Ba3CrN4 (Pbca) by r2SCAN shifted to the HSE06 gap => index of refraction for a-polarized light (589 nm) 2.72, refractive index along the b axis at 589 nm 2.72, index of refraction along c at a wavelength of 589 nm 2.76
In1 O8 P2 Sc1 (I4̄m2, #119) by r2SCAN shifted to the HSE06 gap => ordinary index n_o at 589 nm (E ⊥ c) 1.79, index of refraction along c at a wavelength of 589 nm 1.86
Ca2 Dy1 O6 U1 (R3, #146) by r2SCAN+U shifted to the HSE06 gap => ordinary index n_o at 589 nm (E ⊥ c) 1.97, index of refraction along c at a wavelength of 589 nm 1.95
As1 Cl5 Rb2 (I4mm, #107) by r2SCAN+rVV10 shifted to the HSE06 gap => ordinary index n_o at 589 nm (E ⊥ c) 1.95, index of refraction along c at a wavelength of 589 nm 1.74
Br8 Pb3 Sr1 (R3̄m, #166) by r2SCAN+rVV10 shifted to the HSE06 gap => ordinary index n_o at 589 nm (E ⊥ c) 2.19, index of refraction along c at a wavelength of 589 nm 2.09
Rb2SnS3 (C2/m) by r2SCAN+rVV10 shifted to the HSE06 gap => refractive index along the b axis at 589 nm 1.98, index of refraction at 61° to the a-axis for a wavelength of 589 nm 2.08, RI at 589 nm (26° from the c axis) 2.11
KBaY(BO3)2 (R3m) by r2SCAN shifted to the HSE06 gap => ordinary index n_o at 589 nm (E ⊥ c) 1.76, index of refraction along c at a wavelength of 589 nm 1.70
C₁₀H₁₈MnN₄O₁₀ (C2/m, #12) by r2SCAN+U+rVV10 shifted to the HSE06 gap => refractive index along the b axis at 589 nm 1.49, RI at 589 nm (21° from the c axis) 1.79, index of refraction at 13° to the a-axis for a wavelength of 589 nm 1.82
K1 O3 Sb1 (R3̄, #148) by r2SCAN shifted to the HSE06 gap => ordinary index n_o at 589 nm (E ⊥ c) 1.78, index of refraction along c at a wavelength of 589 nm 1.74
As3 Cl1 O6 Pb2 (Pnma, #62) by r2SCAN+rVV10 shifted to the HSE06 gap => index of refraction for a-polarized light (589 nm) 2.12, refractive index along the b axis at 589 nm 2.15, index of refraction along c at a wavelength of 589 nm 2.13
C₆H₄Cl₂O₂ (P2₁/c, #14) by r2SCAN+rVV10 shifted to the HSE06 gap => index of refraction at 19° to the a-axis for a wavelength of 589 nm 1.55, refractive index along the b axis at 589 nm 1.91, RI at 589 nm (12° from the c axis) 2.06
Ba1 Li1 Np1 O5 (C2/c, #15) by r2SCAN shifted to the HSE06 gap => RI at 589 nm (23° from the c axis) 2.02, refractive index along the b axis at 589 nm 2.06, index of refraction at 46° to the a-axis for a wavelength of 589 nm 2.09
Lu5Tc2O12 (C2/m) by r2SCAN shifted to the HSE06 gap => refractive index along the b axis at 589 nm 1.76, RI at 589 nm (7° from the c axis) 2.16, refractive index at 589 nm for light polarized almost perpendicular to the bc plane 2.43
ordered Ba₁.₅Ca₀.₅Si (Ibam, #72) by r2SCAN shifted to the HSE06 gap => index of refraction for a-polarized light (589 nm) 4.59, refractive index along the b axis at 589 nm 4.44, index of refraction along c at a wavelength of 589 nm 3.97
BaCrF6 (C2/m) by r2SCAN+U shifted to the HSE06 gap => index of refraction at 21° to the a-axis for a wavelength of 589 nm 1.60, refractive index along the b axis at 589 nm 1.67, RI at 589 nm (34° from the c axis) 1.68
Al2 Ca3 O6 (I4/mmm, #139) by r2SCAN shifted to the HSE06 gap => ordinary index n_o at 589 nm (E ⊥ c) 1.80, index of refraction along c at a wavelength of 589 nm 1.83; vs lab value: Al2 Ca3 O6 (cubic, Pa-3): refractive index = 1.71 (clinker mineral), refractive index = 1.71 (at 589 nm, light microscopy)
Be2 Ni1 O10 Si2 Yb2 (P2₁/c, #14) by r2SCAN+U shifted to the HSE06 gap => index of refraction at 8° to the a-axis for a wavelength of 589 nm 1.78, refractive index along the b axis at 589 nm 1.81, refractive index at 589 nm for light polarized nearly perpendicular to the ab plane 1.86
Al1 P2 S7 Tl1 (C2, #5) by r2SCAN shifted to the HSE06 gap => refractive index at 589 nm for light polarized nearly perpendicular to the ab plane 2.35, refractive index along the b axis at 589 nm 2.42, index of refraction at 5° to the a-axis for a wavelength of 589 nm 2.51
Ag2Hg3US6 (C2/m) by r2SCAN+rVV10 shifted to the HSE06 gap => refractive index along the b axis at 589 nm 3.04, index of refraction at 51° to the a-axis for a wavelength of 589 nm 3.22, RI at 589 nm (39° from the c axis) 3.94
Ga1 La1 Te2 (R3̄m, #166) by r2SCAN+rVV10 shifted to the HSE06 gap => ordinary index n_o at 589 nm (E ⊥ c) 3.99, index of refraction along c at a wavelength of 589 nm 3.97
NaSrGaP2 (C2/m) by r2SCAN+rVV10 shifted to the HSE06 gap => refractive index along the b axis at 589 nm 3.10, index of refraction at 60° to the a-axis for a wavelength of 589 nm 3.16, RI at 589 nm (20° from the c axis) 3.27
Ba1 Cs1 F6 Sb1 (P3, #143) by r2SCAN shifted to the HSE06 gap => ordinary index n_o at 589 nm (E ⊥ c) 1.66, index of refraction along c at a wavelength of 589 nm 1.62
Cs1 Hg1 Ho1 Te3 (Cmcm, #63) by r2SCAN+rVV10 shifted to the HSE06 gap => index of refraction for a-polarized light (589 nm) 3.08, refractive index along the b axis at 589 nm 2.86, index of refraction along c at a wavelength of 589 nm 3.24
Ca1 Fe1 O6 Pu1 (P3̄1c, #163) by r2SCAN+U shifted to the HSE06 gap => ordinary index n_o at 589 nm (E ⊥ c) 2.57, index of refraction along c at a wavelength of 589 nm 2.20
C₈H₈AgF₃N₄O₃S (P1̄, #2) by r2SCAN+rVV10 shifted to the HSE06 gap => refractive index at 589 nm in a direction 38° from the b axis 1.56, RI at 589 nm (26° from the c axis) 1.81, index of refraction at 47° to the a-axis for a wavelength of 589 nm 1.86
C₆H₁₂BO₄N₂Br (P1, #1) by r2SCAN+rVV10 shifted to the HSE06 gap => refractive index at 589 nm in a direction 34° from the b axis 1.55, index of refraction at 35° to the a-axis for a wavelength of 589 nm 1.57, RI at 589 nm (50° from the c axis) 1.69
Li1 N7 P4 (C2/c, #15) by r2SCAN shifted to the HSE06 gap => index of refraction at 10° to the a-axis for a wavelength of 589 nm 1.99, refractive index at 589 nm for light polarized nearly perpendicular to the ab plane 2.04, refractive index along the b axis at 589 nm 2.04
Ba2LaNpO6 (P21/c) by r2SCAN shifted to the HSE06 gap => index of refraction at 62° to the a-axis for a wavelength of 589 nm 1.99, refractive index along the b axis at 589 nm 2.00, RI at 589 nm (27° from the c axis) 2.01
Bi2 Cs5 Cu1 (R3̄m, #166) by r2SCAN shifted to the HSE06 gap + SOC => ordinary index n_o at 589 nm (E ⊥ c) 3.15, index of refraction along c at a wavelength of 589 nm 3.42
Ca3 Ga2 Sb4 (C2/c, #15) by r2SCAN+rVV10 shifted to the HSE06 gap => RI at 589 nm (38° from the c axis) 4.01, index of refraction at 35° to the a-axis for a wavelength of 589 nm 4.73, refractive index along the b axis at 589 nm 5.13
Cr2 Mn1 O8 Te1 (Cmmm, #65) by r2SCAN+U shifted to the HSE06 gap => index of refraction for a-polarized light (589 nm) 2.57, refractive index along the b axis at 589 nm 2.44, index of refraction along c at a wavelength of 589 nm 2.64
C4H6AuClN2 (P-1) by r2SCAN+rVV10 shifted to the HSE06 gap => RI at 589 nm (55° from the c axis) 1.79, refractive index at 589 nm in a direction 32° from the b axis 1.91, index of refraction at 18° to the a-axis for a wavelength of 589 nm 1.92